Calculated properties

Within LDA, the Ir electrode on −2%-strained, BO2-terminated BaZrO3 surface-modified with Sr and Ti is found to have an equivalent oxide thickness (EOT) of the dielectric dead layer of 0.167 Å of SiO₂ and a work of separation of 3.84 J/m2.
Within PBEsol, Pt on AO-ended BaZrO3 at +0% strain is found to have an equivalent oxide thickness (EOT) of the dielectric dead layer of 0.546 Å of SiO₂ and a ΦBn of 1.19 eV.